| Crystal | Method | Remark | Reaction energy (each species adsorbed separately) [eV] |
|---|---|---|---|
| the reaction CH3CH2CH2* → CH3CHCH2* + H* on Mo(321) | RPBE//rev-vdW-DF2 | not checked against measurements | -0.24 |
| the reaction CH3CNC* + O* → CH2CNC* + OH* on Ru(0001) | RPBE//rev-vdW-DF2 | not checked against measurements | 0.56 |